Computed values

crystal & symmetry & method & result \\
\hline
KTaS$_4$ & C2/c & r²SCAN+rVV10 & electron density-of-states effective mass 0.61 m_0; 300 K effective density of conduction-band states N$_C$ 1.2e+19 per cm³; energy separation to the next conduction band 0.77 eV; hole effective mass 2.1 m_0; m*$_{DOS}$,h 3.8 m_0; effective density of states for holes at T = 300 K 1.8e+20 per cm³ \\
anticotunnite sodium sulphide & - & r²SCAN shifted to the HSE06 gap & threshold energy for direct absorption of 1 per micrometer 3.31 eV; calculated E$_{onset}$ − E$_g$ 0.08 eV; threshold energy for direct absorption of 10 per micrometer 4.17 eV; absorption coefficient at 589 nm from direct transitions 0.00 per μm; limiting efficiency of a 0.5-micrometre-thick solar cell based on the direct absorption spectrum 2.2 % \\